Simulation summary

Formula & Symmetry & System & Theory & Remark & Result \\
\hline
Pd$_{6}$AgAl$_{2}$ & Fmmm & - & DFT-PBEsol & - & average volume per atom 15 Å³ per atom \\
ZrPt$_{3}$ & I4/mmm & at the lattice parameters of ZrAl$_{3}$ & SevenNet-0 (machine-learned potential) & - & shear modulus (VRH average) 35.05 GPa; aggregate Young's modulus Y (VRH) 98.46 GPa; elastic modulus C$_{11}$ 238.9 GPa; elastic modulus C$_{12}$ 212.9 GPa; elastic modulus C$_{13}$ 120.0 GPa; elastic modulus C$_{33}$ 204.1 GPa \\
Ni$_{2}$Se$_{3}$ & R$\bar{3}$ & -0.5% (0001) biaxial strain & optB86b-vdW & - & calculated bandgap energy 0.0 eV \\
MgNi$_{2}$Al & Fm$\bar{3}$m & - & vdW-DF-cx & - & calculated bandgap energy 0.0 eV \\
COSe & R3m & at 4 GPa & HSE06+D3 & - & electron effective mass m* 1.09 m₀ \\
Hf$_{3}$GaC$_{2}$ & P6$_{3}$/mmc & - & PET-MAD-S 1.6 (machine-learned potential) & - & lowest Γ-point phonon frequency excluding acoustic modes (imaginary reported as negative) 44.26 cm^-1 \\
RuNiF$_{6}$ & R$\bar{3}$ & - & DFT-PBEsol & - & ΔE$_{f}$ -1.7 eV atom⁻¹ \\
Fe$_{2}$Co$_{4}$Si$_{3}$Ge & Pmm2 & uniaxial strain ∥ [001]: +2% & DFT-r2SCAN & - & magnetic moment per atom 0.6 μB per atom \\
Ti$_{2}$Fe$_{2}$Co$_{2}$AlGa & P$\bar{4}$m2 & - & MACE-MPA-0 (machine-learned potential) & - & shear modulus (VRH average) 103.5 GPa; aggregate Young's modulus Y (VRH) 262.1 GPa; elastic modulus C$_{11}$ 341.7 GPa; elastic modulus C$_{12}$ 82.36 GPa; elastic modulus C$_{13}$ 137.4 GPa; elastic modulus C$_{33}$ 285.1 GPa \\
Cd$_{2}$GaBiO$_{6}$ & R3 & at the lattice parameters of Mg$_{2}$GaBiO$_{6}$ & DFT-HSE06 & - & calculated lowest direct bandgap 2.277 eV \\
WZn$_{7}$ & Fm$\bar{3}$m & - & DFT-PBEsol & - & polycrystalline Poisson's ratio ν (Hill average) 0.313; v$_{L}$ (polycrystal) 4.589 km/s; transverse acoustic velocity v$_{T}$ in polycrystalline form 2.393 km/s; θ$_{D}$^el 329.9 K \\
GaAl$_{3}$As$_{4}$ & R3m & -3% (0001) biaxial strain & WC & - & average volume per atom 22 Å³ per atom \\
Ti6InBi & Pm-3 & - & DFT-PBEsol & - & calculated bandgap energy 0.0 eV \\
Ti$_{3}$Si & Pm$\bar{3}$n & at the lattice parameters of V$_{3}$Si & PET-OMat-S (machine-learned potential) & - & shear modulus (VRH average) 95.52 GPa; aggregate Young's modulus Y (VRH) 254.9 GPa; elastic modulus C$_{11}$ 416.7 GPa; elastic modulus C$_{12}$ 176.2 GPa; elastic modulus C$_{44}$ 81.83 GPa; polycrystalline Poisson's ratio ν (Hill average) 0.334 \\
RbSbV$_{2}$O$_{6}$ & I$\bar{4}$2m & - & DFT-PBEsol & doubtful & average volume per atom 11 Å³ per atom \\
Sr2RuFeO6 & C2/m & - & OFR2 & doubtful: it includes the strain energy of another functional's geometry & ΔE$_{f}$ -2.0 eV atom⁻¹ \\
C$_{4}$H$_{5}$F$_{3}$O$_{3}$ & P$\bar{1}$ & at 3 GPa & DFT (LDA) & - & calculated bandgap energy 4.7 eV \\
BaLuCuNiO5 & P4mm & - & DFT-r2SCAN & - & average volume per atom 12 Å³ per atom \\
HgZn$_{2}$SeTe$_{2}$ & P3m1 & - & PET-OMat-S (machine-learned potential) & - & average volume per atom 30 Å³ per atom \\
Ba$_{4}$RuAu & C2/m & - & DFT-r2SCAN & - & N(E) within ~0.2 eV of E$_{F}$ 0.720 states/eV per atom; shear modulus (VRH average) 5.47 GPa; aggregate Young's modulus Y (VRH) 14.13 GPa; polycrystalline Poisson's ratio ν (Hill average) 0.291; v$_{L}$ (polycrystal) 1.878 km/s; transverse acoustic velocity v$_{T}$ in polycrystalline form 1.019 km/s \\
Li$_4$Rb$_3$KTe$_4$ & I4mm & - & HISS & - & calculated lowest direct bandgap 3.470 eV \\
Li$_{7}$TaO$_{6}$ & R3 & - & DFT-PBEsol & - & calculated bandgap energy 4.5 eV \\
AgIn2BiSe2 & I-4m2 & - & DFT-PBEsol & - & ΔE$_{f}$ -0.2 eV atom⁻¹ \\
La$_{3}$Cu$_{2}$Ga$_{4}$ & C2/m & - & PET-MAD-S 1.6 (machine-learned potential) & without LO-TO splitting & highest optical phonon frequency at Γ 176 cm^-1 \\
Ni$_{2}$PtAl$_{3}$ & P3m1 & +0.5% (10$\bar{1}$0) biaxial strain & DFT-PBEsol & - & average volume per atom 13 Å³ per atom \\
Ti$_{2}$MoGe$_{6}$ & C222 & - & r²SCAN+D3(BJ) & - & average volume per atom 15 Å³ per atom \\
Mg$_{2}$YWO$_{6}$ & R3 & - & DFT-r2SCAN & - & calculated density 6.088 g/cm^3; mean distance to the closest neighbouring atom 2.016 Å; a 5.316 Å; c 13.95 Å; average distance from the Y site to its 6 nearest neighbors 2.300 Å \\
C$_{7}$H$_{3}$ClN$_{2}$O$_{2}$ & P$\bar{1}$ & (001) in-plane biaxial strain of +2.25%, no out-of-plane cell relaxation & DD-RSH-CAM & - & calculated lowest direct bandgap 5.937 eV \\
Mg5CdS2Se4 & P1 & - & DFT (LDA) & - & calculated bandgap energy 2.3 eV \\
SrAuAs & P-6m2 & +0.8% biaxial strain in the (0001) plane & DFT-PBEsol & - & N(E) within ~0.2 eV of E$_{F}$ 0.124 states/eV per atom; energy difference ΔE with respect to the unstrained lattice 1.709 meV atom⁻¹; mean in-plane stress σ$_{∥}$ (positive = tensile) 1.514 GPa \\
Fe$_{2}$Ga$_{2}$O$_{5}$ & P$\bar{3}$m1 & spin polarization neglected & rVV10 & - & N(E) within ~0.4 eV of E$_{F}$ 1.046 states/eV per atom; energy difference E − E(FM start) 836.2 meV per Fe atom \\
Mn5Al2C3 & R-3m & - & DFT-r2SCAN & - & N(E) within ~0.2 eV of E$_{F}$ 0.342 states/eV per atom; near-E$_{F}$ spin polarization -32.21 %; highest spin magnetic moment among all atomic sites 2.663 μ_B \\